First-principles data

r²SCAN run on Mg2HfRh4Sn [P4/mmm] finished: hafnium 5d density of states at the Fermi energy per eV per hafnium atom = 0.23, rhodium 4d density of states at the Fermi energy per eV per rhodium atom = 0.30, tin 5s density of states at the Fermi energy per eV per tin atom = 0.023, tin 5p density of states at the Fermi energy per eV per tin atom = 0.29